First-principles data

At the PET-MAD-S 1.6 (machine-learned potential) level, zirconium substituting for titanium (Zr_Ti) in hexagonal TiCuSb (P6_3/mmc, No. 194) (1 out of 12) shows a substitution energy E_sub of -0.47 eV. According to MS2, lead substituting for titanium (Pb_Ti) in tetragonal TiTaMo6 (P4/mmm, No. 123) (1 out of 4) (remark: doubtful: it includes the strain energy of another functional's geometry) has a substitution energy E_sub of 2.94 eV. According to AM05, titanium substituting for niobium (Ti_Nb) in AlB2-type NbB2 (1 out of 8) has a substitution energy E_sub of -1.07 eV. At the DFT-r2SCAN level, bismuth substituting for germanium (Bi_Ge) in trigonal GeSi2 (P-3m1, No. 164) (biaxial ε∥ = +1% in (0001) ({111} in cubic indices), 1/8 substitution) (remark: doubtful: it includes the strain energy of another functional's geometry) shows a substitution energy E_sub of 1.78 eV. According to DFT-r2SCAN, Ge substituting for Si (next to 4 Si and 4 Ti) in ZrTi3Si8 (Amm2) (1 in 24) has a substitution energy E_sub of 0.27 eV. According to optB86b-vdW, tin substituting for silicon (Sn_Si) in orthorhombic Ba2SiO4 (1 out of 4) (remark: doubtful: it includes the strain energy of another functional's geometry) has a substitution energy E_sub of 5.69 eV. According to DFT-r2SCAN, bromine substituting for selenium (Br_Se) (site 2 of 3) in monoclinic PtSeTe (Cm, No. 8) (1 out of 9) (remark: doubtful: it includes the strain energy of another functional's geometry) has a substitution energy E_sub of 0.48 eV. According to DFT-PBEsol, gallium substituting for aluminum (Ga_Al) in tetragonal RuCuAl2 (P4/mmm, No. 123) (1 out of 16) has a substitution energy E_sub of 0.56 eV.